Simulation summary

ordered Sr0.75Ca0.25O (space group Pm-3m), interstitial Li (Li_i)
functional: the study of a defect (r2SCAN, against HSE06's band edges)
defect formation energy at mid-gap under the most favorable growth conditions: 0.21 eV
midgap interstitial formation energy E_form relative to the elemental phase: 0.21 eV